Calculated properties

| crystal | symmetry | method | result |
|---|---|---|---|
| La$_2$MgSn$_2$ intermetallic | P4/mbm | r²SCAN | ρ$_{ph}$(300 K) along the best-conducting direction (r2SCAN) 60.82 μΩ cm; resistivity anisotropy ρ$_{max}$/ρ$_{min}$ (r2SCAN) 1.28; electrical resistivity due to phonon scattering at 77 K, calculated with Ziman's formula and the r2SCAN functional 13.54 μΩ cm; phonon-limited (1/ρ)(dρ/dT) at T = 300 K from r2SCAN 0.349 % per K; Drude mean free time of electrons at 300 K from the r2SCAN functional 13.7 fs; unscreened plasma frequency ω$_p$ from the r²SCAN functional 2.24 eV |
| YRh$_2$B$_2$ (yttrium rhodium boride) | I4/mmm | GGA-PBEsol | electron-phonon resistivity at 300 K 19.1 μΩ cm |